Simulation summary

Q: What does r²SCAN give for the point defect Ne(i) in Ni5B2 [C2/c]?
A: The interstitial neon binding energy is -5.91 eV, the excess volume of the cell with one added Ne atom over the pristine cell is 14.4 Å^3 and the total magnetic moment of the cell with one extra Ne atom relative to the pristine cell is 0.00 μB.

Q: What does HSEsol give for In4Se3 [Pnnm]?
A: The mean atomic volume is 27.2 A^3/atom.